Calculations on the reaction SiCl4 → SiCl3* + Cl* (opening one of the surface's Si-O bonds) on dried amorphous SiO2, with strained, exposed Si and 1.4 free OH per nm² (1.45 nm² cell) with r2SCAN+rVV10 (remark: one patch of a glass that a learned potential made; the slab has a lower form) yield a QTAIM charge of the reacting O atom at the transition state of -1.65 e and a QTAIM charge of the reacting Cl atom at the transition state of -0.75 e.
With r2SCAN+rVV10, we obtain for the reaction [C5H7O2]* + HfCp2Cl2 → Cl* + [C5H7O2]Hf(C5H5)2Cl* (HfCp2Cl2 = dichlorobis(cyclopentadienyl)hafnium) at a full inhibitor layer of acetylacetone (enol) (bound by Hacac + OH* → C5H7O2* + H2O; 3.3 per nm²), less one molecule per cell, on amorphous HfO2 surface bearing 6.7 OH groups per nm² (cell footprint 1.19 nm²) (remark: one patch of a glass that a learned potential made) a QTAIM charge of the reacting O atom at the transition state of -1.23 e and a QTAIM charge of the reacting Cl atom at the transition state of -0.68 e.
With r2SCAN+rVV10, we obtain for the reaction O-H* + Mo(MeCp)(CO)2(NO) → O-Mo(CO)2(NO)* + MeCpH (Mo(MeCp)(CO)2(NO) = dicarbonyl(methylcyclopentadienyl)(nitrosyl)molybdenum) at a full inhibitor layer of (dimethylamino)trimethylsilane (bound by SiMe3(NMe2) + H* → SiC3H9* + C2H7N; 2.7 per nm²), less one molecule per cell, on amorphous Al2O3 surface bearing 7.2 OH groups per nm² (cell footprint 1.11 nm²) (remark: an unconfirmed saddle; one patch of a glass that a learned potential made; the slab has a lower form) a QTAIM charge of the reacting O atom at the transition state of -1.38 e, a QTAIM charge of the reacting H atom at the transition state of 0.34 e, a QTAIM charge of the reacting Mo atom at the transition state of 1.69 e and a QTAIM charge of the reacting C atom at the transition state of -0.16 e.